formula	system	functional	remark	log10 of the equilibrium fractional coverage by the intact molecule at 250 °C, ignoring reactions
noncrystalline SiO2 with a surface Si-CH3 concentration of 4.1 per nm²	methoxo(methyl)bis(methylcyclopentadienyl)hafnium adsorbed, A = 1.45 nm², P = 10 Pa	transition-state theory on rev-vdW-DF2//r2SCAN+rVV10	not checked against measurements; one patch of a glass that a learned potential made; the slab may have a lower form	-9.0